Computed values

| formula | case | method | remark | result |
|---|---|---|---|---|
| antipolar orthorhombic (Pbca) HfO2 with uncompensated vacancies on 1.56% of the O sites | stress-free, Hf32O63 cell | r2SCAN+rVV10 | - | mean Hf charge state from Bader partitioning, positive for electron loss 2.69 e; mean O charge state from Bader partitioning, positive for electron loss -1.37 e |
| polar orthorhombic (Pca21) Hf0.5Zr0.5O2 | (011) film at +1% biaxial strain, one quasi-random Hf16Zr16O64 cell | r2SCAN+rVV10 | - | mean Hf charge state from Bader partitioning, positive for electron loss 2.73 e; mean Zr charge state from Bader partitioning, positive for electron loss 2.69 e; mean O charge state from Bader partitioning, positive for electron loss -1.36 e |
| nitrogen-doped t-HfO₂ (P42/nmc), anion-site dopant fraction 3.12%, compensating oxygen-vacancy fraction 1.56% of O sites | epitaxially constrained to the polar phase's +2% biaxially strained (111) plane, in its own most stable orientation, Hf₃₂O₆₁N₂ cell | r2SCAN+rVV10 | the tetragonal cell is distorted, and is tetragonal only on average | mean Hf charge state from Bader partitioning, positive for electron loss 2.72 e; mean O charge state from Bader partitioning, positive for electron loss -1.37 e; mean N charge state from Bader partitioning, positive for electron loss -1.79 e |
| polar orthorhombic (Pca21) HfO2 | (111) film at +2% biaxial strain | r2SCAN+rVV10 | - | mean Hf charge state from Bader partitioning, positive for electron loss 2.74 e; mean O charge state from Bader partitioning, positive for electron loss -1.37 e |
| tetragonal (P42/nmc) Hf0.5Zr0.5O2 with uncompensated vacancies on 1.56% of the O sites | clamped to the polar phase's (111) plane at 0% biaxial strain, in its own lowest orientation, one quasi-random Hf16Zr16O63 cell | r2SCAN+rVV10 | - | mean Hf charge state from Bader partitioning, positive for electron loss 2.74 e; mean Zr charge state from Bader partitioning, positive for electron loss 2.62 e; mean O charge state from Bader partitioning, positive for electron loss -1.36 e |
| monoclinic (P21/c) Hf0.5Zr0.5O2 with S on 6.25% of the anion sites | stress-free, one quasi-random Hf16Zr16O60S4 cell | r2SCAN+rVV10 | - | mean Hf charge state from Bader partitioning, positive for electron loss 2.70 e; mean Zr charge state from Bader partitioning, positive for electron loss 2.64 e; mean O charge state from Bader partitioning, positive for electron loss -1.35 e; mean S charge state from Bader partitioning, positive for electron loss -1.15 e |
| orthorhombic (oIII, Pca2_1) Hf₀.₅Zr₀.₅O₂ with 3.12% of its oxygen sites left vacant without charge compensation | (111) layer biaxially strained by +2%, one Hf₁₆Zr₁₆O₆₂ quasirandom cell, no configurational averaging | r2SCAN+rVV10 | - | mean Hf charge state from Bader partitioning, positive for electron loss 2.72 e; mean Zr charge state from Bader partitioning, positive for electron loss 2.55 e; mean O charge state from Bader partitioning, positive for electron loss -1.36 e |